Calculated properties

We ran r²SCAN on tetragonal AuLaCa₂Ba (space group No. 123) and found that its total DOS at the Fermi energy calculated with SOC is 1.07 per eV per atom. We ran r²SCAN on hexagonal Ir₃Rh₃W₂ (space group No. 187) and found that its total DOS at the Fermi energy calculated with SOC is 0.66 per eV per atom and its cohesive energy including spin-orbit coupling is 6.60 eV/atom. We ran r²SCAN on NiPt5 (space group C2/m) and found that its total DOS at the Fermi energy calculated with SOC is 0.95 per eV per atom and its cohesive energy including spin-orbit coupling is 5.11 eV/atom. We ran r²SCAN on triclinic OsAgSr₂O₆ (space group No. 2) and found that its total DOS at the Fermi energy calculated with SOC is 0.35 per eV per atom. We ran r²SCAN on monoclinic Cu₆PtPd₅ (space group No. 12) and found that its total DOS at the Fermi energy calculated with SOC is 0.43 per eV per atom. We ran r²SCAN+rVV10 on tetragonal Au₄Ba₂GeSb₃ (space group No. 115) and found that its total DOS at the Fermi energy calculated with SOC is 0.33 per eV per atom. When orthorhombic BiZn₅La₆ (space group No. 65) is calculated with r²SCAN, the total DOS at the Fermi energy calculated with SOC is 0.70 per eV per atom. We ran r²SCAN on tetragonal Zn₂Pt₉W (space group No. 123) and found that its total DOS at the Fermi energy calculated with SOC is 0.62 per eV per atom and its cohesive energy including spin-orbit coupling is 5.08 eV/atom. We ran r²SCAN on tetragonal Pd₃Sb (space group No. 139) and found that its total DOS at the Fermi energy calculated with SOC is 0.26 per eV per atom. When monoclinic RhLa₈Sb₂ (space group No. 12) is calculated with r²SCAN, the total DOS at the Fermi energy calculated with SOC is 0.75 per eV per atom. When monoclinic Sn₂Au₃Pd₂ (space group No. 12) is calculated with r²SCAN, the total DOS at the Fermi energy calculated with SOC is 0.31 per eV per atom. We ran r²SCAN on orthorhombic HfCuCa₂Se₅ (space group No. 36) and found that its total DOS at the Fermi energy calculated with SOC is 0.33 per eV per atom. We ran r²SCAN on filled skutterudite Os₄PrAs₁₂ and found that its total DOS at the Fermi energy calculated with SOC is 0.59 per eV per atom. When tetragonal RuSnSr₃O₇ (space group No. 107) is calculated with r²SCAN, the total DOS at the Fermi energy calculated with SOC is 0.18 per eV per atom. We ran r²SCAN on orthorhombic IrCo₃ (space group No. 25) and found that its total DOS at the Fermi energy calculated with SOC is 0.87 per eV per atom and its cohesive energy including spin-orbit coupling is 5.04 eV/atom. We ran r²SCAN on cubic Co₄SrSb₁₂ (space group No. 204) and found that its total DOS at the Fermi energy calculated with SOC is 0.34 per eV per atom. We ran r²SCAN on monoclinic Sn₄Ga (space group No. 12) and found that its total DOS at the Fermi energy calculated with SOC is 0.48 per eV per atom. We ran r²SCAN on tetragonal Au₅Mg₄Ge (space group No. 123) and found that its total DOS at the Fermi energy calculated with SOC is 0.26 per eV per atom. We ran r²SCAN on YTaIr (space group Imma) and found that its total DOS at the Fermi energy calculated with SOC is 0.68 per eV per atom and its cohesive energy including spin-orbit coupling is 6.63 eV/atom. We ran r²SCAN on orthorhombic AgTaZr₂ (space group No. 47) and found that its total DOS at the Fermi energy calculated with SOC is 0.81 per eV per atom. When monoclinic AcY₂LaSe₄ (space group No. 10) is calculated with r²SCAN+rVV10, the total DOS at the Fermi energy calculated with SOC is 0.45 per eV per atom. We ran r²SCAN on hexagonal Pb₃CuHf₅ (space group No. 193) and found that its total DOS at the Fermi energy calculated with SOC is 0.69 per eV per atom. We ran r²SCAN on orthorhombic SnIrNi₁₄ (space group No. 38) and found that its total DOS at the Fermi energy calculated with SOC is 1.12 per eV per atom. We ran r²SCAN on cubic Au₃Sb (space group No. 221) and found that its total DOS at the Fermi energy calculated with SOC is 0.33 per eV per atom.